compound & space group & case & expt. & theory & result \\
\hline
ordered AgLiTa$_{1.5}$Nb$_{0.5}$O$_6$ & R3 & - & - & SevenNet-0 (machine-learned potential) & C44 35.19 GPa; ν$_{VRH}$ 0.312; isotropic aggregate V$_P$ 4.720 km s⁻¹; isotropic aggregate V$_S$ 2.465 km s⁻¹; Θ$_D$ (elastic) 358.8 K \\
HfRe$_2$ & P6$_3$/mmc & ε$_{biax}$ = +0.75% in the (0001) plane & unstrained HfRe2 (C14, P63/mmc): band gap = 0 eV (a metal, no gap) & DFT (PBEsol) & theoretical E$_{gap}$ 0.00 eV \\